Computed values

Compound  Space group  System  Theory  Near-Fermi-level density of states (DOS, window half-width ≈ 0.2 eV) [states/eV per atom]  Strain energy [meV per atom]  Direction-averaged in-plane stress σip (positive for tension) [GPa]
orthorhombic Ti2ZrHfN4  Pmmm  -0.8% (010) biaxial strain  GGA-PBE  0.408  2.914  -5.303